Simulation summary

| Crystal | Case | Method | Remark | Binding energy E_b of the hafnium 4f7/2 level with respect to the vacuum level of the surface without adsorbates (calibrated to one measured line) [eV] |
|---|---|---|---|---|
| bare monoclinic HfO2(-111) | surface Hf atom (bonded to 6 O, and to Cl of the adsorbate; 1.4 Å below the adsorbate-free surface's top heavy atom; Hf-O 2.10 to 2.19 Å, Hf-adsorbate Cl 2.67 Å) beside the adsorbed product of the step SiCl3* → SiCl2* + Cl* (earlier: Si2Cl6 dissociates at its bond to SiCl3; SiCl3 = trichlorosilyl), coverage 0.76 per nm² | HSE06 ΔSCF on r2SCAN+rVV10 geometries | its lab check passed, but had no case like this; its calibration, in a metal, may not carry over; the product may have lower forms; less sure for a transition metal in a compound | 22.04 |